Simulation summary

| Compound | Space group | Functional | Result | experimental value |
|---|---|---|---|---|
| CaMn4O8 | R-3m, No. 166 | DFT-r2SCAN | Curie point temperature 159 K; T_MFA 279 K; Curie–Weiss temperature -124 K; bandwidth of spin-wave excitations 56 meV; magnon stiffness constant D 123 meV Å²; exchange stiffness parameter 1.2 pJ/m | - |
| BaYFeO4 | Pnma, No. 62 | DFT-r2SCAN | Curie point temperature 36 K | - |
| IrPdPt2 | P4/mmm | DFT-r2SCAN | Curie point temperature 90 K; T_MFA 108 K; Curie–Weiss temperature 108 K; bandwidth of spin-wave excitations 115 meV; magnon stiffness constant D 351 meV Å²; exchange stiffness parameter 2.0 pJ/m | - |
| ZrNi4As2 | P4_2/mnm, No. 136 | DFT-r2SCAN | Curie point temperature 16 K; T_MFA 20 K; Curie–Weiss temperature 20 K; magnon stiffness constant D 284 meV Å²; exchange stiffness parameter 0.60 pJ/m | - |
| La2FeCoSi2 | P-4m2, No. 115 | DFT-r2SCAN | Curie point temperature 324 K; magnon stiffness constant D 2440 meV Å²; exchange stiffness parameter 2.5 pJ/m | - |
| MgFe2O4 | P4_122, No. 91 | DFT-r2SCAN | Curie point temperature 703 K; T_MFA 1020 K; Curie–Weiss temperature -1100 K; bandwidth of spin-wave excitations 118 meV | MgFe2O4 (Fd-3m): Curie temperature = 713 K (ferrimagnetic) |
| Ti3VGa2 | Cmmm, No. 65 | DFT-r2SCAN | Curie point temperature 269 K; T_MFA 309 K; Curie–Weiss temperature 309 K; bandwidth of spin-wave excitations 144 meV | - |
| EuPdTl2 | Cmcm, No. 63 | r2SCAN+U | Curie point temperature 17 K; T_MFA 23 K; Curie–Weiss temperature 23 K; bandwidth of spin-wave excitations 3.6 meV | - |
| KEuCuH4 | P2_1/m, No. 11 | r2SCAN+U | Curie point temperature 7.0 K; T_MFA 20 K; Curie–Weiss temperature 20 K; bandwidth of spin-wave excitations 3.4 meV; magnon stiffness constant D 1.1 meV Å²; exchange stiffness parameter 0.03 pJ/m | - |
| LaHg2 | P6/mmm, No. 191 | DFT-r2SCAN | Curie point temperature 58 K | - |
| V3Br7Cl | P3m1, No. 156 | DFT-r2SCAN | Curie point temperature 76 K; T_MFA 111 K; Curie–Weiss temperature 111 K; bandwidth of spin-wave excitations 37 meV; magnon stiffness constant D 78 meV Å²; exchange stiffness parameter 0.77 pJ/m | - |
| Sc3Zr3FeSb2 | P-62m, No. 189 | DFT-r2SCAN | Curie point temperature 466 K; bandwidth of spin-wave excitations 472 meV | - |